Simulation summary

## monoclinic HfO2 [P21/c], substitutional Lu on the Hf site complexed with an O monovacancy, charge 0, spin 1/2, on the O site with 3 Hf at a mean 2.08 Å, about C1 symmetry, nucleus: O with 3 Hf at 2.05 to 2.11 Å, 2.11 Å from the atom with the most spin
DD-PBE0 on HSE06 geometries results
isotropic hyperfine parameter a for ¹⁷O: -5.52 MHz
¹⁷O anisotropic hfi parameter (A∥ − a)/2: -3.23 MHz
net spin within the atom's Voronoi cell: 0.049 electrons